NiGeO₃ [R-3, no. 148]; rigid-ion Morse (force field); incompressibility 200 GPa